Computed values

Task: estimate the r2SCAN+D3(BJ) result for an ultrathin sheet of CdLiI3 in C2/m, #12 (1 layer).
Answer: E_f -1.13 eV per atom

Q: What does MACE-MPA-0 (machine-learned potential) give for MgCN2 (magnesium cyanamide) in R-3m, #166?
A: The E_f is -0.70 eV per atom.
In the lab, MgCN2 (R-3m) shows a formation enthalpy of -61 kcal/mol (298 K).

Task: estimate the r2SCAN result for HfTe in P4/nmm, #129 (remark: doubtful: it includes the strain energy of another functional's geometry).
Answer: E_f -0.78 eV per atom

Task: estimate the PBEsol result for In8PAs7 in R3m.
Answer: E_f -0.19 eV per atom

Q: What does MACE-MPA-0 (machine-learned potential) give for Pt3PdTe7Se in P1, #1?
A: The E_f is -0.31 eV per atom.

Q: What does r2SCAN give for MoSi7C8 in P3m1, #156?
A: The E_f is -0.21 eV per atom.

Q: What does PBEsol give for AlWO4 in P21/c, #14?
A: The E_f is -2.43 eV per atom.

Q: What does r2SCAN give for Sn4AgCo2 in R-3m, #166?
A: The E_f is 0.08 eV per atom.

Task: estimate the MACE-MPA-0 (machine-learned potential) result for Rh3MgCa2 in P63/mmc, #194.
Answer: E_f -0.45 eV per atom

Task: estimate the MS-B86bl result for Zn2IrSr in R-3m, #166 (remark: doubtful: it includes the strain energy of another functional's geometry).
Answer: E_f -0.22 eV per atom

Q: What does rSCAN give for Al4As3P in Pm-3m, #221?
A: The E_f is -0.30 eV per atom.

Q: What does vdW-DF2 give for CoFe5 in P-3m1, #164 (remark: doubtful: it includes the strain energy of another functional's geometry)?
A: The E_f is 0.05 eV per atom.

Q: What does r2SCAN give for SnVO2 in R-3m, #166?
A: The E_f is -1.88 eV per atom.

Q: What does PET-OMat-S+D3(BJ) (machine-learned potential) give for Al2GaB2As5 in R3m, #160?
A: The E_f is -0.04 eV per atom.

Q: What does LDA give for MoVAs4 in Cm, #8 (remark: doubtful: it includes the strain energy of another functional's geometry)?
A: The E_f is -0.38 eV per atom.

Task: estimate the GAM result for In2CaTe3S in C2, #5 (remark: doubtful: it includes the strain energy of another functional's geometry).
Answer: E_f -0.45 eV per atom